Calculated properties

According to G₀W₀@r2SCAN, K3PO2S2 (Pnma) (gap: G0W0) has a calculated lowest direct QP bandgap (G0W0, before subtracting the exciton binding energy) of 6.18 eV.